First-principles data

CsAlSiO4 [Pna21, #33], evaluated at temperature T = 300 K by r2SCAN → wavenumber below which vibrational modes carry 50% of the heat current 164 cm-1, wavenumber below which vibrational modes carry 90% of the heat current 512 cm-1
CsHf2(PO4)3 [R-3c, #167], evaluated at temperature T = 300 K by r2SCAN → wavenumber below which vibrational modes carry 50% of the heat current 59 cm-1, wavenumber below which vibrational modes carry 90% of the heat current 170 cm-1
Ca2MoN3 [P-1], at 600 K by r2SCAN → wavenumber below which vibrational modes carry 50% of the heat current 70 cm-1, wavenumber below which vibrational modes carry 90% of the heat current 339 cm-1
CdZnO2 [Pna21, #33], evaluated at temperature T = 300 K by r2SCAN → wavenumber below which vibrational modes carry 50% of the heat current 52 cm-1, wavenumber below which vibrational modes carry 90% of the heat current 146 cm-1
Li3CuO3 [P42/mnm, #136], evaluated at temperature T = 300 K by r2SCAN → wavenumber below which vibrational modes carry 50% of the heat current 71 cm-1, wavenumber below which vibrational modes carry 90% of the heat current 290 cm-1
Pt2GeO6 [C2/m], at 300 K by r2SCAN+rVV10 → wavenumber below which vibrational modes carry 50% of the heat current 83 cm-1, wavenumber below which vibrational modes carry 90% of the heat current 188 cm-1
Y3ONS2 [C2/m], at 300 K by r2SCAN → wavenumber below which vibrational modes carry 50% of the heat current 66 cm-1, wavenumber below which vibrational modes carry 90% of the heat current 157 cm-1
Sr6TeSe5 [C2/m, #12], evaluated at temperature T = 300 K by r2SCAN+rVV10 → wavenumber below which vibrational modes carry 50% of the heat current 57 cm-1, wavenumber below which vibrational modes carry 90% of the heat current 108 cm-1
beta-MnO2 [P42/mnm], at 600 K by r2SCAN+U → wavenumber below which vibrational modes carry 50% of the heat current 160 cm-1, wavenumber below which vibrational modes carry 90% of the heat current 342 cm-1
Cu2ZnSiSe3S [Cm], at 600 K by r2SCAN → wavenumber below which vibrational modes carry 50% of the heat current 31 cm-1, wavenumber below which vibrational modes carry 90% of the heat current 61 cm-1
Ti3NbN4 [Pm-3m, #221], evaluated at temperature T = 300 K by r2SCAN → wavenumber below which vibrational modes carry 50% of the heat current 129 cm-1, wavenumber below which vibrational modes carry 90% of the heat current 216 cm-1
defect chalcopyrite CdIn2Te4, evaluated at temperature T = 600 K by r2SCAN+rVV10 → wavenumber below which vibrational modes carry 50% of the heat current 26 cm-1, wavenumber below which vibrational modes carry 90% of the heat current 49 cm-1
ScAlSe3 [Pnma], at 600 K by r2SCAN+rVV10 → wavenumber below which vibrational modes carry 50% of the heat current 40 cm-1, wavenumber below which vibrational modes carry 90% of the heat current 100 cm-1
alpha-SnS [Pnma], at 600 K by r2SCAN+rVV10 → wavenumber below which vibrational modes carry 50% of the heat current 45 cm-1, wavenumber below which vibrational modes carry 90% of the heat current 108 cm-1
Zn3B7O13F [R3c], at 600 K by r2SCAN → wavenumber below which vibrational modes carry 50% of the heat current 75 cm-1, wavenumber below which vibrational modes carry 90% of the heat current 527 cm-1
LuOBr [P4/nmm, #129], evaluated at temperature T = 600 K by r2SCAN+rVV10 → wavenumber below which vibrational modes carry 50% of the heat current 86 cm-1, wavenumber below which vibrational modes carry 90% of the heat current 488 cm-1